AsIn4P2Sb (No. 38) / SG4 (remark: doubtful: it includes the strain energy of another functional's geometry) / formation energy -0.08 eV/atom
P2S4Zr5 (No. 166), neutral point defect V(Zr) (site 3 of 3), calculated in a cell of 33 atoms / LDA / N(E) within ~0.4 eV of EF 0.456 states/eV per atom
BaSr2Te3 (No. 15) / r²SCAN (remark: doubtful) / average electron effective mass 0.37 m₀
CdHg2S3 (No. 44), (1 0 0) slab, 12.4-Å-thick slab / r²SCAN+rVV10 / surface energy per unit area 0.43 J m⁻²
Cd6SSe2Te3 (No. 25), point defect As(Se), sublattice concentration 1/4 / r²SCAN+rVV10 (remark: doubtful: it includes the strain energy of another functional's geometry) / substitution energy 1.99 eV
NiYZn3 (No. 11), (0 1 0) slab, 8.0-Å-thick slab / r²SCAN+rVV10 / electron work function 3.81 eV
HgO3Zn2 (No. 43), point defect In(Zn) (site 1 of 3), sublattice concentration 1/8 / AM05 (remark: doubtful: it includes the strain energy of another functional's geometry) / substitution energy -0.32 eV
BrEuH (No. 129), (1 0 0) slab, 6.1-Å-thick slab / PBEsol / net magnetic moment μ 2.33 μB per atom
BMn2 (No. 140), point defect P(B), sublattice concentration 1/8 / r²SCAN / substitution energy 0.66 eV
Mo6NbW (No. 123), neutral point defect Mo(Nb), 32-atom supercell, elemental reference states / PET-OMAD-S (machine-learned potential) / defect formation enthalpy ΔHf 0.32 eV
AgF2H (No. 166), (11-20) slab, 9.2-Å-thick slab / HSE06@PBE / computed smallest valence-to-conduction band gap at the same k-point 3.844 eV
HfN2U (No. 123) / LDA / computed band gap 0.00 eV
Al4InP3Sb2 (No. 160), (11-20) slab, 8.2-Å-thick slab / sX-LDA / computed smallest valence-to-conduction band gap at the same k-point 1.566 eV
CNNbTi (No. 109), point defect Mo(Nb), sublattice concentration 1/8 / r²SCAN / N(E) within ~0.4 eV of EF 0.354 states/eV per atom
CoFeMo5 (No. 38) / r²SCAN / N(E) within ~0.4 eV of EF 0.740 states/eV per atom / spin polarization near EF 9.02 % / maximum atom-resolved spin moment 2.873 Bohr magnetons
Ba2O4V (No. 139) / PBEsol / net magnetic moment μ 0.11 μB per atom
SrAgCuSi2 (I-4m2), Pt substituting for Ag, 1 in 5 / r²SCAN+SOC (remark: doubtful: it includes the strain energy of another functional's geometry) / substitution energy -1.77 eV
AlIn2La6 (No. 189), (10-10) slab, 21.9-Å-thick slab / mBEEF / N(E) within ~0.2 eV of EF 1.357 states/eV per atom
CoFeMn3NiPd2 (No. 12) / HISS / N(E) within ~0.4 eV of EF 0.181 states/eV per atom / spin polarization near EF 32.84 % / maximum atom-resolved spin moment 4.222 Bohr magnetons
YGaF6 (Fm-3m), neutral Y vacancy, 32-atom cell / mTASK / total magnetization of the cell 3 Bohr magnetons / maximum atom-resolved spin moment 0.398 Bohr magnetons
O8PbSn5 (No. 10) / PBEsol / energy relative to the composition-weighted average of Pb3O4 and Sn3O4 in their Pbam forms 107.3 meV/atom
AlHf5Sn2 (No. 15), neutral point defect V(Hf) (15-fold site), calculated in a cell of 32 atoms / r²SCAN / largest host-atom relaxation distance 0.119 Å
Se6TaTe2W3 (No. 156), point defect As(Te) (next to 3 Ta), sublattice concentration 1/6 / r²SCAN / N(E) within ~0.4 eV of EF 0.242 states/eV per atom
Ba3MnO9Ti2 (No. 164), neutral point defect Li(i), 45-atom supercell, elemental reference states / r²SCAN / defect formation enthalpy ΔHf -0.02 eV